Crystal, Space group, Functional, Result
CeScCl5, P21/m, r2SCAN+U, formation energy -2.44 eV per atom
orthorhombic S4Sr2U, Pbam, r2SCAN+rVV10, U local moment 1.90 μ_B
rhombohedral Br6CsNaSn2, R3, r2SCAN+rVV10, "calculated smallest direct band-gap energy Eg,dir 2.07 eV; bandgap calculated with spin–orbit coupling (SOC) 1.73 eV"
tetragonal BiCa5Rh2, I4/mcm, r²SCAN, N(EF) 0.45 per eV per atom
orthorhombic Co2MnO6, Cmce, HSE06, calculated band gap 2.30 eV
orthorhombic As6Ba5Sn2, Pbam, r2SCAN+rVV10, convex hull distance ΔE_hull 0.0 meV atom⁻¹; cohesive energy 3.92 eV per atom; ρ 5.39 g/cm³; ΔEf with SOC -1.120 eV per atom
tetragonal C14H12O8Zn2, I41/a, r2SCAN+rVV10 shifted to the HSE06 gap, n(0) 1.66; ion-clamped dielectric constant 2.75; refractive index at 589 nm 1.68; optical anisotropy Δn in the long-wavelength limit 0.034; optical birefringence at 589 nm 0.036; Abbe number Vd 57
triclinic Eu2MoO6V, P-1, r2SCAN+U, N(EF) 0.94 per eV per atom
trigonal CaCl9Cs3Hg2, P-3m1, r2SCAN+rVV10, valence-band separation Ev1 − Ev2 0.00 eV
rhombohedral Ce3NpRb3S8, R-3m, r2SCAN+rVV10, nearest-neighbour Np–S distance 2.73 Å; nearest-neighbour Ce–S distance 2.85 Å; nearest-neighbour Rb–S distance 3.35 Å
trigonal AcBiHLi, P3m1, r²SCAN, "calculated smallest direct band-gap energy Eg,dir 1.60 eV; bandgap calculated with spin–orbit coupling (SOC) 1.18 eV"
cubic Fe15Si, Pm-3m, r²SCAN, elastic constant C11 226 GPa; elastic constant C12 153 GPa; elastic constant C44 99.5 GPa